* Ru3Co in No. 71: PBEsol (remark: doubtful: it relaxed to a cell whose proportions differ from the given one's by over 8%) energy of formation 0.4 eV per atom
* V6MnCo in Cmmm, Cmmm order: r2SCAN energy of formation -0.1 eV per atom
* Mg2ZnAs2 in No. 72: PBEsol energy of formation -0.4 eV per atom
* Ta8Sn in I4/mmm: r2SCAN+rVV10 energy of formation 0.0 eV per atom
* AlPO4 in P6222: PBEsol energy of formation -2.7 eV per atom [expt.: AlPO4 (phase not stated): formation enthalpy -1733.8 kJ/mol (single crystal, 298 K)]
* AuAg4 in No. 139: vdW-DF3-opt2 (remark: doubtful: it includes the strain energy of another functional's geometry) energy of formation 0.0 eV per atom
* Cr6SnPb in Pm-3: RPA@r2SCAN energy of formation 0.3 eV per atom
* BaMn2PBi in No. 107: LDA (remark: not the ground state; doubtful: it includes the strain energy of another functional's geometry) energy of formation -0.4 eV per atom
* Au2ZnSiS2Te2 in No. 5: PBEsol energy of formation -0.2 eV per atom
* CaS2C2O6F6 in No. 148: PBEsol+D3(BJ) (remark: doubtful: it includes the strain energy of another functional's geometry) energy of formation -1.8 eV per atom
* potassium hexafluorobromate in No. 166: r2SCAN energy of formation -1.6 eV per atom
* CrS2 in I-42d: LDA (remark: doubtful: it includes the strain energy of another functional's geometry) energy of formation -0.4 eV per atom